{"formula": "gaseous THF⁺", "case": "doublet, cation of: tetrahydrofuran", "xc": "ωB97X-D3(BJ)", "lowest CH2 Hirshfeld group charge [e]": 0.12, "maximum Hirshfeld partial charge among the CH2 groups [e]": 0.32, "O Hirshfeld charge [e]": 0.12, "lowest spin population on any one CH2 group from Hirshfeld analysis": 0.01, "max Hirshfeld ρ_spin on one CH2 group": 0.17, "Hirshfeld N_α − N_β for the O atom": 0.63}
{"formula": "InGaZnO4", "sg": "P2/m, monoclinic", "case": "Li-N pair (Li_Zn–N_O), Ga and Zn ordered in rows, charge +3, C1 symmetry, local vibrational mode: the 3rd highest of 3 found about its light atoms, mainly a stretch of O-Li", "xc": "HSE06 at r2SCAN's lattice", "remark": "its lab check passed, but had no case like this; further local modes may be missing; may lie within the host's longitudinal optical band", "mode frequency (harmonic) [1/cm]": 749}
{"formula": "gaseous CF3SO3H", "case": "name: trifluoromethanesulfonic acid", "xc": "B2GP-PLYP-D3(BJ)//ωB97X-D3(BJ)", "IP_ad [eV]": 11.45}
{"formula": "CuAu-I Ga0.5Al0.5As", "case": "Ga-site Ge (Ge_Ga), ordered compound, μ_i set to the pure elements", "xc": "r2SCAN with HSE06 band edges", "remark": "not checked against measurements", "formation energy with the Fermi level at midgap [eV]": 1.19, "stable charge state q at midgap E_F [e]": 1}
{"formula": "luberoite (Pt5Se4)", "case": "r2SCAN-optimized geometry with lattice parameters b < a < c", "xc": "LAK", "ρλ (constant λ, from direction-averaged σ) [×10⁻¹⁶ Ω m²]": 24.3}
{"formula": "gaseous Ni(MeCp)F", "case": "name: fluoro(methylcyclopentadienyl)nickel", "xc": "ωB97M-V//ωB97X-D3(BJ)", "Ni-centred 3d character of the orbital holding the additional electron in the structurally relaxed anion [%]": 73, "C-centred 2p character of the orbital holding the additional electron in the structurally relaxed anion [%]": 13, "Ni-centred 4s character of the orbital holding the additional electron in the structurally relaxed anion [%]": 11, "r_rms of the extra electron's orbital in the relaxed anion [Å]": 1.4}
{"formula": "Mo", "sg": "Im-3m, cubic", "case": "solute Mn on the (110) surface, surface: vicinal (5 4 -1), unreconstructed, step direction: [1-11], terrace width: 11.5 Å, line density: 1 Mn per 8.1 Å of step, site: terrace center, top layer, substituting Mo", "xc": "DFT-PBEsol", "height relative to the unrelaxed terrace [Å]": -0.17, "d_min(Mn-Mo) [Å]": 2.59}
{"formula": "4-layer MoSe2 with AbA CaC BcB CbC stacking", "case": "sites labeled bottom to top, uppercase for anions and lowercase for cations", "xc": "HSE06-D3(BJ) on r2SCAN+rVV10 geometries", "remark": "not checked against measurements", "Δφ (electrostatic potential in vacuum, above minus below) [mV]": 95.4, "out-of-plane 2D polarization (positive upward) [pC/m]": 0.845}